We ran DFT (LDA) on MgCd3Te2S2 (space group Fmm2) (remark: doubtful: it includes the strain energy of another functional's geometry) and found that its mixing energy relative to MgCd<sub>3</sub>Te<sub>4</sub> and MgCd<sub>3</sub>S<sub>4</sub> in the I-42m structure is 39.08 meV/atom.